Computed values

* tetragonal SbGaO$_{2}$Se (P4mm): r2SCAN formation enthalpy -1.23 eV per atom
* RuCoNi2Si8 (R-3m): MACE-MPA-0 (machine-learned potential) formation enthalpy -0.39 eV per atom